Simulation summary

Crystal, Method, "Shortest Ru-Al distance (adsorbate Ru, surface Al) [Å]", Shortest bond from adsorbate Ru to surface Ru [Å], "Shortest C-Ru distance (adsorbate C, surface Ru) [Å]", "Shortest C-Al distance (adsorbate C, surface Al) [Å]", "Shortest O-Ru distance (adsorbate O, surface Ru) [Å]", Longest intra-adsorbate Ru-C bond length [Å]
Ru(CO)₂/RuAl(110) with mixed Al/Ru termination, rev-vdW-DF2, 2.45, 2.76, 1.97, 2.32, 2.24, 2.41